Computed values

According to DD-PBE0 on HSE06 geometries, Cu on Hf's site in monoclinic HfO2 (P21/c) (charge -1, spin 1, about C1 symmetry, nucleus: O with 1 Cu at 1.92 Å and 2 Hf at 2.03 to 2.10 Å, 1.92 Å from the atom with the most spin, mean of 2 alike) (remark: the ground state is unsure) has a ¹⁷O Fermi contact term of -33.4 MHz, an axial component of the ¹⁷O hyperfine tensor, (A∥ − A_iso)/2 of -14.6 MHz, a CQ(¹⁷O) of -4.84 MHz and a spin density integrated over the atom's Voronoi cell of 0.176 electrons.

At the DD-PBE0 on HSE06 geometries level, Al at the Ge position (AlGe) in tetragonal germanium dioxide (charge 0, spin 1/2, about Cs symmetry, nucleus: O with 2 Ge at 1.85 to 1.87 Å and 1 Al at 1.91 Å, 2.66 Å from the atom with the most spin, mean of 2 alike) shows a ¹⁷O Fermi contact term of -5.95 MHz, an axial component of the ¹⁷O hyperfine tensor, (A∥ − A_iso)/2 of -6.55 MHz, a CQ(¹⁷O) of 6.71 MHz and a spin density integrated over the atom's Voronoi cell of 0.035 electrons.

At the r2SCAN on HSE06 geometries level, S at the O position (SO) in IGZO (InGaZnO4) (P2/m) (Ga and Zn ordered in rows, charge +3, spin 1/2, on the O site with 3 In and 1 Zn at a mean 2.12 Å, about C1 symmetry, nucleus: O with 1 S at 1.63 Å, 1 Ga at 1.98 Å and 1 Zn at 2.19 Å, 1.63 Å from the atom with the most spin) (remark: this charge is never the stable one; in a test radical the isotropic part was over 25% off the all-electron value) shows a ¹⁷O Fermi contact term of -13.4 MHz and an axial component of the ¹⁷O hyperfine tensor, (A∥ − A_iso)/2 of -13.9 MHz.

According to PBEsol on HSE06 geometries, the N-N pair (NO–NO) in monoclinic gallium oxide (charge -1, spin 1/2, on the O site with 3 Ga at a mean 1.87 Å and the O site with 3 Ga at a mean 1.87 Å, about C2h symmetry, nucleus: O with 4 Ga at 1.88 to 2.15 Å, 2.88 Å from the atom with the most spin, mean of 4 alike) (remark: this charge is never the stable one) has a ¹⁷O Fermi contact term of 3.14 MHz, an axial component of the ¹⁷O hyperfine tensor, (A∥ − A_iso)/2 of -0.18 MHz and a spin density integrated over the atom's Voronoi cell of -0.002 electrons.

At the HSE level, C at the O position (CO) in monoclinic zirconia (charge +1, spin 1/2, on the O site with 3 Zr at a mean 2.09 Å, about C1 symmetry, nucleus: O with 1 C at 1.38 Å and 3 Zr at 2.13 to 2.80 Å, 1.38 Å from the atom with the most spin) (remark: this charge is never the stable one) shows a ¹⁷O Fermi contact term of -14.4 MHz, an axial component of the ¹⁷O hyperfine tensor, (A∥ − A_iso)/2 of -20.1 MHz, a CQ(¹⁷O) of -7.42 MHz, an asymmetry parameter η of 0.41, a spin density integrated over the atom's Voronoi cell of 0.119 electrons and a Ns↑ − Ns↓ in the atom's PAW sphere of 0.002 electrons.

According to HSE, C at the Si position (CSi) in low quartz (silica) (charge -1, spin 1/2, about C1 symmetry, nucleus: O with 1 C at 1.36 Å and 1 Si at 1.63 Å, 1.36 Å from the atom with the most spin, the lower in isotropic coupling's size of 2 such) (remark: this charge is never the stable one) has a ¹⁷O Fermi contact term of -5.92 MHz, an axial component of the ¹⁷O hyperfine tensor, (A∥ − A_iso)/2 of -18.3 MHz, a CQ(¹⁷O) of -9.17 MHz, an asymmetry parameter η of 0.43, a spin density integrated over the atom's Voronoi cell of 0.094 electrons and a Ns↑ − Ns↓ in the atom's PAW sphere of 0.001 electrons.

According to HSE, the C-vacancy pair (CN–VN) in disilicon dinitride oxide (Si2N2O) (Cmc21) (charge -1, spin 1/2, about C1 symmetry, nucleus: O with 2 Si at 1.62 to 1.64 Å, 1.64 Å from the atom with the most spin) has a ¹⁷O Fermi contact term of -32.0 MHz, an axial component of the ¹⁷O hyperfine tensor, (A∥ − A_iso)/2 of -6.61 MHz, a CQ(¹⁷O) of -5.31 MHz, an asymmetry parameter η of 0.21, a spin density integrated over the atom's Voronoi cell of 0.041 electrons and a Ns↑ − Ns↓ in the atom's PAW sphere of 0.004 electrons.

According to r2SCAN on HSE06 geometries, F on O's site next to a vacancy of Zn in wurtzite ZnO (P63mc) (charge 0, spin 1/2, about C1 symmetry, nucleus: O with 4 Zn at 1.95 to 1.99 Å, 3.01 Å from the atom with the most spin) (remark: in a test radical the isotropic part was over 25% off the all-electron value) has a ¹⁷O Fermi contact term of -4.45 MHz and an axial component of the ¹⁷O hyperfine tensor, (A∥ − A_iso)/2 of -7.41 MHz.

According to PBEsol on HSE06 geometries, Ti at the Hf position (TiHf) in ordered Hf0.5Zr0.5O2 (Pc) (polar orthorhombic phase, Hf and Zr in alternate (001) planes, charge -1, spin 1/2, about C1 symmetry, nucleus: O with 1 Ti at 2.06 Å, 1 Zr at 2.09 Å and 1 Hf at 2.11 Å, 2.06 Å from the atom with the most spin) has a ¹⁷O Fermi contact term of 4.86 MHz, an axial component of the ¹⁷O hyperfine tensor, (A∥ − A_iso)/2 of -1.79 MHz, a CQ(¹⁷O) of 1.79 MHz and a spin density integrated over the atom's Voronoi cell of 0.017 electrons.

According to DD-PBE0 on HSE06 geometries, Cu on Ti's site in rutile TiO2 (P42/mnm) (charge +2, spin 5/2, about C1 symmetry, nucleus: O with 3 Ti at 1.91 to 2.00 Å, 3.51 Å from the atom with the most spin, mean of 2 alike) (remark: a lower, rearranged state exists) has a ¹⁷O Fermi contact term of -1.24 MHz, an axial component of the ¹⁷O hyperfine tensor, (A∥ − A_iso)/2 of -1.18 MHz, a CQ(¹⁷O) of 1.61 MHz and a spin density integrated over the atom's Voronoi cell of 0.036 electrons.

At the r2SCAN on HSE06 geometries level, interstitial O in cubic Y2O3 (Ia-3) (charge +1, spin 1/2, about C1 symmetry, nucleus: O with 1 O at 1.32 Å and 3 Y at 2.31 to 2.60 Å, 1.32 Å from the atom with the most spin) (remark: in a test radical the isotropic part was over 25% off the all-electron value) shows a ¹⁷O Fermi contact term of -45.9 MHz and an axial component of the ¹⁷O hyperfine tensor, (A∥ − A_iso)/2 of -63.1 MHz.

At the PBEsol on HSE06 geometries level, an oxygen divacancy (VO–VO) in alpha-alumina (charge -1, spin 1/2, about Ci symmetry, nucleus: O with 4 Al at 1.85 to 2.01 Å, 3.2 Å from the atom with the most spin, mean of 2 alike) shows a ¹⁷O Fermi contact term of -33.8 MHz, an axial component of the ¹⁷O hyperfine tensor, (A∥ − A_iso)/2 of -2.89 MHz, a CQ(¹⁷O) of 2.24 MHz and a spin density integrated over the atom's Voronoi cell of 0.027 electrons.

According to PBEsol on HSE06 geometries, Ni at the In position (NiIn) in bixbyite indium oxide (Ia-3) (charge -1, spin 1, on the In site with 6 O at a mean 2.18 Å, about S6 symmetry, nucleus: O with 3 In at 2.11 to 2.19 Å and 1 Ni at 2.15 Å, 2.15 Å from the atom with the most spin, mean of 6 alike) has a ¹⁷O Fermi contact term of -17.6 MHz, an axial component of the ¹⁷O hyperfine tensor, (A∥ − A_iso)/2 of -6.08 MHz, a CQ(¹⁷O) of 1.39 MHz and a spin density integrated over the atom's Voronoi cell of 0.072 electrons.

At the PBEsol on HSE06 geometries level, F at the O position (FO) in hafnon (hafnium silicate) (charge 0, spin 1/2, about Cs symmetry, nucleus: O with 1 Si at 1.64 Å and 2 Hf at 2.10 to 2.29 Å, 2.85 Å from the atom with the most spin, mean of 2 alike) (remark: this charge is never the stable one) shows a ¹⁷O Fermi contact term of -44.0 MHz, an axial component of the ¹⁷O hyperfine tensor, (A∥ − A_iso)/2 of -9.87 MHz and a spin density integrated over the atom's Voronoi cell of 0.076 electrons.